DFT results

rhombohedral Ti5AlC3H (space group R3m)
functional: anisotropic Eliashberg theory in r2SCAN
anisotropic Eliashberg Tc (r2SCAN): 0.2 K

hexagonal PdMg2B2 (space group P-6m2)
functional: anisotropic Eliashberg theory in r2SCAN
anisotropic Eliashberg Tc (r2SCAN): 42.0 K